sodium gallium selenide (NaGaSe<sub>2</sub>) (space group I4/mcm, tetragonal) / DFT-PBEsol (remark: without LO-TO splitting) / maximum zone-center phonon frequency (no LO-TO splitting) 284 1/cm
ordered Cd<sub>0.25</sub>Mg<sub>0.75</sub>O (space group P3m1, trigonal) / PET-OMat-S (machine-learned potential) (remark: without LO-TO splitting) / maximum zone-center phonon frequency (no LO-TO splitting) 614 1/cm
yttrium indium gallium selenide (Y<sub>2</sub>InGaSe<sub>6</sub>) (space group P-6m2, hexagonal) / MACE-MPA-0+D3(BJ) (machine-learned potential) (remark: without LO-TO splitting) / maximum zone-center phonon frequency (no LO-TO splitting) 228 1/cm
TaSbO5 (space group Pmmm) / MACE-MPA-0+D3(BJ) (machine-learned potential) (remark: without LO-TO splitting) / maximum zone-center phonon frequency (no LO-TO splitting) 912 1/cm